DFT results

According to HSE06-D3(BJ)//r2SCAN+rVV10, the reaction H* + H* → H2(g) (recombinative desorption) with one atom from each of two neighbouring top atoms that aren't dimerised (GeH-H and GeH-H) on H-covered Si(001)-2×1 (2.36 nm² cell) (remark: r2SCAN+rVV10 missed its lab check on barriers; a lower path may exist) has an activation barrier of 2.17 eV and a reverse barrier (from the adsorbed products) of 2.26 eV.